First-principles data

Task: estimate the WC result for CaCu2As2 (calcium copper arsenide) (P4/nmm, #129) (remark: doubtful: it includes the strain energy of another functional's geometry).
Answer: E_f -0.51 eV per atom

Task: estimate the HSE result for MgCdSSe (Cm).
Answer: V/N 25.8 Å³ per atom

Task: estimate the r²SCAN result for Co6BSiGe (P-6) (remark: doubtful).
Answer: mixing enthalpy with respect to P-62m Co6BSi2 and P-62m Co6BGe2 0.911 meV per atom

Q: What does HSE06+D3 give for a 2D form of ordered Zr0.75Ti0.25S2 (R-3m, #166) (3-layer slab)?
A: The calculated Eg^dir is 1.409 eV.

Task: estimate the TASK result for a film with its surfaces parallel to the (110) planes of intermetallic WIr (~8 Å thick, outermost Ir replaced by Al).
Answer: average DOS within approximately ±0.2 eV of the Fermi level 0.604 states/eV per atom

Q: What does rMS-RPBEl give for NbVO5 (niobium vanadium oxide) (Pmn21, #31) (remark: doubtful: it includes the strain energy of another functional's geometry)?
A: The E_f is -2.28 eV per atom.

Q: What does r²SCAN give for the (111) face of Pt3O4 (platinum oxide) (Pm-3n, #223) (8.1 Å thin film)?
A: The work function is 5.54 eV.

Task: estimate the HSE result for the (010) face of Ca2MgO3 (calcium magnesium oxide) (Immm, #71) (11.6 Å thin film).
Answer: calculated E_gap 4.20 eV